When WMo2S4Se2 [Cm] is calculated with PET-OMat-S+D3(BJ) (machine-learned potential), the cell volume per atom is 18.3 Å³ per atom.

We ran GGA-PBEsol on monoclinic PtNi₂ intermetallic [#10] and found that its density of states within about 0.2 eV of the Fermi energy is 1.616 states/eV per atom, its near-EF spin polarization is -59.33 % and its maximum local spin moment is 0.745 μ_B.

When ZrSi4Ge5 [Imm2] is calculated with GGA-PBE, the cell volume per atom is 24.0 Å³ per atom.

Experimentally, MoP (P-6m2) has a = 3.23, c = 3.2 Å (WC type) and a density of 7.34 g/cm³ (hexagonal, 298 K). We ran GGA-PBEsol on hexagonal molybdenum phosphide and found that its lattice constant a is 3.209 Å, its unit-cell parameter c is 3.172 Å, its density ρ is 7.450 g/cc, its mean distance to the closest neighbouring atom is 2.439 Å, its minimum first-shell coordination distance d_min of P is 2.439 Å and its longest center-to-vertex distance in the P coordination polyhedron is 2.439 Å.

When cubic zinc cobalt sulfide (ZnCo₂S₄) [#227] (uniaxial strain ε = +1% along [001]) is calculated with PET-MAD-S 1.6+D3(BJ) (machine-learned potential), the cell volume per atom is 15.5 Å³ per atom.

We ran PET-OMat-S (machine-learned potential) on orthorhombic CdHg₃S₃Te [#25] and found that its heat of formation is -0.05 eV/atom.

We ran GGA-PBE on NaTl [Fd-3m] and found that its lowest Γ-point phonon frequency excluding acoustic modes (imaginary reported as negative) is 57.32 1/cm.

We ran rSCAN on IrCo [R-3m] and found that its magnetic moment is 0.00 μB/atom.